Simulation summary

crystal, symmetry, functional, shear modulus [GPa], Young's modulus [GPa]
Ti3Nb2Mn6Zn, P-1, r2SCAN meta-GGA, 81, 191
Ta4MnFe2Co3Si2, No. 38, r2SCAN meta-GGA, 134, 337
Co7B, No. 229, r2SCAN meta-GGA, 97, 254
rock-salt YN, Fm-3m, r2SCAN meta-GGA, 129, 308